Calculated properties

cubic AlAs(110)/tetragonal AlInAs₂(100) [zincblende (110)] stack, fit 2 by r2SCAN+rVV10 (remark: not checked against measurements) -> valence band discontinuity ΔE_v (positive if higher in the film) -0.48 eV, conduction band discontinuity ΔE_c (positive if higher in the film) 0.07 eV
tetragonal Ga₂AsP(100) [zincblende (110)]/tetragonal ZnSiAs₂(110) stack by hybrid DFT (HSE06) (remark: not checked against measurements) -> valence band discontinuity ΔE_v (positive if higher in the film) -0.06 eV, conduction band discontinuity ΔE_c (positive if higher in the film) 0.01 eV
cubic ZnSe(110)/tetragonal AlInAs₂(100) [zincblende (110)] stack by hybrid DFT (HSE06) (remark: not checked against measurements) -> valence band discontinuity ΔE_v (positive if higher in the film) -0.97 eV, conduction band discontinuity ΔE_c (positive if higher in the film) -0.04 eV
P21/m HfSe3(101) on I4/mmm Pr2O2Te(101) by r2SCAN+rVV10 with HSE06 band edges (remark: 4f levels left out) -> valence band discontinuity ΔE_v (positive if higher in the film) -0.20 eV, conduction band discontinuity ΔE_c (positive if higher in the film) -1.62 eV
P21 Te2O5(10-1) on Pn-3m SiC2N4(111) by r2SCAN+rVV10 with HSE06 band edges -> valence band discontinuity ΔE_v (positive if higher in the film) -1.10 eV, conduction band discontinuity ΔE_c (positive if higher in the film) -3.33 eV
Pm-3m SrTiO3(100) on Fm-3m MgSe(100) by r2SCAN+rVV10 with HSE06 band edges -> valence band discontinuity ΔE_v (positive if higher in the film) -2.48 eV, conduction band discontinuity ΔE_c (positive if higher in the film) -1.69 eV
I-42d MgGeP2(110) on P-4m2 HgCdTe2(001) [zincblende (100)] by r2SCAN+rVV10 with HSE06 band edges -> valence band discontinuity ΔE_v (positive if higher in the film) -0.52 eV, conduction band discontinuity ΔE_c (positive if higher in the film) 1.14 eV
monoclinic B₄C(010)/rhombohedral MgCN₂(112̄0) stack by r2SCAN+rVV10 with HSE06 band edges -> valence band discontinuity ΔE_v (positive if higher in the film) 1.37 eV, conduction band discontinuity ΔE_c (positive if higher in the film) 0.13 eV